Simulation summary

When fluorite-type SnO2 is calculated with DFT-PBE, the formation energy is -1.38 eV atom⁻¹. In experiments on SnO2 (tetragonal, P42/mnm), the formation enthalpy is -580.7 kJ/mol (298 K).
When Pb2MgS3 (P-3m1, No. 164) is calculated with DFT-PBEsol, the formation energy is -0.81 eV atom⁻¹.
When Zr3NbC4 (Pm-3m) is calculated with DFT-PBEsol, the formation energy is -0.86 eV atom⁻¹.
When NbMo2CN2 (P-6m2, No. 187) is calculated with DFT-r2SCAN, the formation energy is -0.71 eV atom⁻¹.
We ran DFT-PBEsol on ScAl2N3 (P3m1, No. 156) and found that its formation energy is -1.48 eV atom⁻¹.
When YScCu2 (Fm-3m, No. 225) is calculated with PET-OMAD-S (machine-learned potential), the formation energy is -0.23 eV atom⁻¹.
We ran DFT-PBE on maldonite (Au2Bi) (remark: doubtful: it includes the strain energy of another functional's geometry) and found that its formation energy is -0.05 eV atom⁻¹.
We ran PET-OMAD-S (machine-learned potential) on Hf3TiH8 (I4/mmm, No. 139) and found that its formation energy is -0.58 eV atom⁻¹.